{"compound": "rhodium", "system": "pressure: 10 GPa", "method": "DFT (r2SCAN)", "density of states within about 0.2 eV of the Fermi level [states/eV per atom]": 1.194, "mean Fermi velocity [10⁵ m/s]": 6.601, "melting point [K]": 2347, "expt.": "Rh (fcc, Fm-3m) at ambient pressure: melting point = 2239 K"}
{"compound": "C3 Hf1 Si3 Sn1", "space_group": "R3m", "method": "rev-vdW-DF2", "density of states within about 0.2 eV of the Fermi level [states/eV per atom]": 0.301}
{"compound": "WSiC2", "space_group": "P3m1", "method": "revTPSS", "density of states within about 0.2 eV of the Fermi level [states/eV per atom]": 0.341}
{"compound": "N4 Nb1 Ta1 Ti2", "space_group": "R3m", "system": "biaxial ε∥ = +0.8%, (0001) plane", "method": "DFT (PBEsol)", "density of states within about 0.2 eV of the Fermi level [states/eV per atom]": 0.434, "energy relative to the unstrained cell [meV/atom]": 1.677, "mean in-plane stress, positive in tension [GPa]": 3.447}
{"compound": "CdI2-type iron(II) bromide", "method": "rev-vdW-DF2", "density of states within about 0.2 eV of the Fermi level [states/eV per atom]": 0.957, "mean Fermi velocity [10⁵ m/s]": 1.200, "spin polarisation near the Fermi level [%]": -100, "largest spin moment on one atom [μB]": 3.452, "expt.": "ordered moment = 4.2 μB (for Fe, 4.2 K)"}
{"compound": "Co2 Pt3 Rh1", "space_group": "P4/mmm", "system": "[100] axis strained uniaxially by +1%", "method": "DFT (PBE)", "density of states within about 0.2 eV of the Fermi level [states/eV per atom]": 1.365, "spin polarisation near the Fermi level [%]": -17.71, "largest spin moment on one atom [μB]": 1.983, "energy relative to the unstrained cell [meV/atom]": 1.411, "uniaxial stress, positive in tension [GPa]": 3.034}
{"compound": "C1 Mo1 N1 Zr1", "space_group": "P3m1", "system": "[0001] axis strained uniaxially by +3%", "method": "DFT-LDA", "density of states within about 0.2 eV of the Fermi level [states/eV per atom]": 0.743, "mean Fermi velocity [10⁵ m/s]": 3.017, "energy relative to the unstrained cell [meV/atom]": 11.10, "uniaxial stress, positive in tension [GPa]": 11.73}
{"compound": "nickel trialuminide", "space_group": "I4/mmm", "method": "DFT (PBEsol)", "density of states within about 0.2 eV of the Fermi level [states/eV per atom]": 0.502, "mean Fermi velocity [10⁵ m/s]": 6.888}
{"compound": "Hf2CoNi2Si4", "space_group": "Imm2", "system": "at 12 GPa", "method": "revPBE", "density of states within about 0.2 eV of the Fermi level [states/eV per atom]": 0.451}
{"compound": "Al2 Cu3", "space_group": "C2/m", "system": "biaxial ε∥ = +1.5%, (001) plane", "method": "DFT (PBE)", "density of states within about 0.2 eV of the Fermi level [states/eV per atom]": 0.200}
{"compound": "Co1 Ni1 Ru1 Si6", "space_group": "P3m1", "system": "pressure: 3 GPa", "method": "BLYP", "density of states within about 0.2 eV of the Fermi level [states/eV per atom]": 0.348}
{"compound": "Hf1 Pt2 Se6", "space_group": "P3̄m1", "method": "vdW-DF", "density of states within about 0.2 eV of the Fermi level [states/eV per atom]": 0.113}
{"compound": "Br1 Mo1 P1", "space_group": "P6̄m2", "method": "DFT-LDA", "density of states within about 0.2 eV of the Fermi level [states/eV per atom]": 1.057}
{"compound": "C2 Si1 Ta1", "space_group": "P3m1", "method": "LAK", "density of states within about 0.2 eV of the Fermi level [states/eV per atom]": 0.431, "mean Fermi velocity [10⁵ m/s]": 3.415}
{"compound": "α-zirconium monosilicide", "system": "sheared by +1.12% between the [010] and [100] axes", "method": "DFT-LDA", "density of states within about 0.2 eV of the Fermi level [states/eV per atom]": 0.262}
{"compound": "Cr2 Mo1 N4 W1", "space_group": "Pmm2", "system": "+1.5% (001) biaxial strain, out-of-plane dimension fixed", "method": "DFT (r2SCAN)", "density of states within about 0.2 eV of the Fermi level [states/eV per atom]": 0.420, "spin polarisation near the Fermi level [%]": 71.67, "largest spin moment on one atom [μB]": 2.394}
{"compound": "C1 Ge4 Si4 Sn1", "space_group": "R3m", "system": "pressure: 9 GPa", "method": "GFN1-xTB (tight binding)", "density of states within about 0.2 eV of the Fermi level [states/eV per atom]": 0.139}
{"compound": "Co2 Mo1", "space_group": "Fd3̄m", "method": "BLYP", "density of states within about 0.2 eV of the Fermi level [states/eV per atom]": 1.668, "spin polarisation near the Fermi level [%]": -18.88, "largest spin moment on one atom [μB]": 0.559}
{"compound": "Ge1 Si1 Zr2", "space_group": "Pmmm", "system": "constrained to the Ti₂SiGe lattice", "method": "DFT (PBEsol)", "density of states within about 0.2 eV of the Fermi level [states/eV per atom]": 0.358, "mean Fermi velocity [10⁵ m/s]": 6.261}
{"compound": "Al2 C2 Hf3 Sr3", "space_group": "P4̄m2", "system": "constrained to the Ba₃Hf₃Al₂C₂ lattice", "method": "DFT (r2SCAN)", "density of states within about 0.2 eV of the Fermi level [states/eV per atom]": 0.393}
{"compound": "B2 NiMn", "space_group": "Pm-3m", "method": "DFT (PBEsol)", "density of states within about 0.2 eV of the Fermi level [states/eV per atom]": 0.765, "mean Fermi velocity [10⁵ m/s]": 3.555, "spin polarisation near the Fermi level [%]": -64.07, "largest spin moment on one atom [μB]": 3.416}
{"compound": "Ba2 Hf2 I3 P3", "space_group": "P6̄m2", "method": "DFT (PBEsol)", "density of states within about 0.2 eV of the Fermi level [states/eV per atom]": 0.238}
{"compound": "Br2 H1 Na1 Sn1", "space_group": "P4/mmm", "method": "DFT (PBEsol)", "density of states within about 0.2 eV of the Fermi level [states/eV per atom]": 0.166}
{"compound": "Al2 Br1 P1", "space_group": "R3̄m", "system": "pressure: 2 GPa", "method": "DFT (PBE)", "density of states within about 0.2 eV of the Fermi level [states/eV per atom]": 0.431}
{"compound": "Bi2 Fe1 Se4", "system": "2D slab, biaxial in-plane strain ε = +1.5%", "method": "DFT (PBE)", "density of states within about 0.2 eV of the Fermi level [states/eV per atom]": 0.770, "spin polarisation near the Fermi level [%]": -1.38, "largest spin moment on one atom [μB]": 0.492}
{"compound": "MgCu2-type CaAl₂", "system": "pressure: 1.5 GPa", "method": "DFT (PBEsol)", "density of states within about 0.2 eV of the Fermi level [states/eV per atom]": 0.467, "melting point [K]": 1577, "expt.": "CaAl2 (C15, Fd-3m) at ambient pressure: melting point = 1079 °C"}
{"compound": "Ga2 Se1 Te1", "space_group": "Cm", "system": "sheared by +3% between the [100] and [010] axes", "method": "DFT-LDA", "density of states within about 0.2 eV of the Fermi level [states/eV per atom]": 0.018, "energy relative to the unstrained cell [meV/atom]": 1.775, "shear stress [GPa]": 0.715}
{"compound": "Cu4 Pb2 Zr3", "space_group": "P6̄2m", "method": "DFT (PBEsol)", "density of states within about 0.2 eV of the Fermi level [states/eV per atom]": 0.439}
{"compound": "Fe3 Mn1", "space_group": "Pm3̄m", "system": "biaxial ε∥ = +1.5%, (001) plane", "method": "DFT (PBEsol)", "remark": "doubtful", "density of states within about 0.2 eV of the Fermi level [states/eV per atom]": 1.602, "mean Fermi velocity [10⁵ m/s]": 2.799, "energy relative to the unstrained cell [meV/atom]": 5.190, "mean in-plane stress, positive in tension [GPa]": 5.786}
{"compound": "Co1 Ge1 Pd1", "space_group": "P6̄2m", "method": "DFT (PBE)", "density of states within about 0.2 eV of the Fermi level [states/eV per atom]": 0.997, "spin polarisation near the Fermi level [%]": -55.02, "largest spin moment on one atom [μB]": 0.789}
{"compound": "zinc metagermanate", "space_group": "R3m", "system": "constrained to the ZnSiO₃ lattice", "method": "PBE+D3(BJ)", "density of states within about 0.2 eV of the Fermi level [states/eV per atom]": 0.149}
{"compound": "Ge1 Si2 Ti2 Zr1", "space_group": "Cmmm", "system": "pressure: 15 GPa", "method": "DFT (PBE)", "density of states within about 0.2 eV of the Fermi level [states/eV per atom]": 0.497}